At the HSE06 level, a neutral vacant Sc site (6-fold site) in hexagonal Sc3GeN2 [P63/mmc] (36 atoms per supercell, pure elements as reference) (remark: doubtful: it includes the strain energy of another functional's geometry) shows a defect formation enthalpy ΔH_f of 4.36 eV.
According to r2SCAN, Na on the Ca site in antiperovskite SnCa3O (16.7% Na-doped) has a lattice parameter a of 4.807 angstrom, a ⟨d_NN⟩ (dopant site, 2-fold coordination) of 2.558 angstrom and a lattice volume change on a per-atom basis of -0.655 %.
At the PBEsol level, a neutral vacant Si site (next to 1 Ge, 1 Si and 2 Sn) in orthorhombic ordered Si0.5Ge0.25Sn0.25 [Imm2] (32-atom host supercell) shows an electronic density of states near the Fermi level (within about 0.4 eV) of 0.176 states/eV per atom.
According to AM05, monoclinic Y3Ca3P3TeS2 [Cm] has a hole eff. mass (directional harmonic avg.) of 0.503 m₀.
At the HSE06 level, a monoclinic SnCdGe2O6(001) slab [C2/c] (d_slab = 5.3 Å) shows a calculated min. direct gap of 3.402 eV.
According to MS0, a neutral vacant Ge site (site 3 of 6) in monoclinic Sn2Ge6Se7Te [Pm] (32 atoms per supercell, pure elements as reference) (remark: doubtful: it includes the strain energy of another functional's geometry) has a defect formation enthalpy ΔH_f of 1.02 eV.
According to PBEsol, trigonal lutetium oxyselenide [P-3m1] has a calculated min. direct gap of 2.062 eV.
At the MACE-MPA-0 (machine-learned potential) level, Er on the Ti site (6-fold site) in titanium dioxide(B) [C2/m] (site fraction 1/12) shows a substitution energy of -0.04 eV.
At the HSE06 level, a monoclinic Al4GaP2Sb3(010) slab [Cm] (d_slab = 4.2 Å) shows an electron affinity χ of 3.49 eV.
At the MS0 level, a cubic RhCa2(111) slab [Fm-3m] (d_slab = 3.9 Å) shows an electronic density of states near the Fermi level (within about 0.2 eV) of 0.752 states/eV per atom.
According to r2SCAN, a rhombohedral Ga4N3P(11-20) slab [R3m] (d_slab = 8.3 Å) has a surface energy γ of 0.92 J/m2.
At the HSE06 level, orthorhombic InCuCo [Cmcm] shows an electronic density of states near the Fermi level (within about 0.4 eV) of 0.312 states/eV per atom and a largest local magnetic moment (spin contribution) of 1.962 μB.
According to PBEsol, Ca2RuRhO6 [C2/m] has a bulk modulus B_0 of 174 GPa.
At the HSE12s level, a tetragonal Sn3IrLa(100) slab [I4mm] (d_slab = 11.9 Å) (remark: doubtful) shows a vacuum work function of 4.04 eV.
At the PBEsol level, a rhombohedral Co9NbTa2(0001) slab [R-3m] (d_slab = 18.5 Å) shows a surface energy γ of 3.02 J/m2.
According to rev-vdW-DF2, C on the As site in monoclinic Cd2Ge2P3As [C2] (site fraction 1/4) (remark: doubtful: it includes the strain energy of another functional's geometry) has a substitution energy of 2.74 eV.